DFT results

## InGaAlP3 (P3m1)
SevenNet-0 (machine-learned potential) results
single-crystal elastic constant C44: 25.52 GPa
Voigt-Reuss-Hill Poisson ratio ν_VRH: 0.319
calculated Vickers hardness (empirical relation): 4.402 GPa
aggregate compressional wave velocity VP: 5.424 km s⁻¹
transverse elastic wave velocity in the polycrystal: 2.797 km s⁻¹
elastic Debye temperature θD: 329.7 K

## Cd3Zn3SSe5 (P3m1)
Stillinger-Weber (force field) results
single-crystal elastic constant C44: 28.95 GPa
Voigt-Reuss-Hill Poisson ratio ν_VRH: 0.283
aggregate compressional wave velocity VP: 4.477 km s⁻¹
transverse elastic wave velocity in the polycrystal: 2.463 km s⁻¹
elastic Debye temperature θD: 281.0 K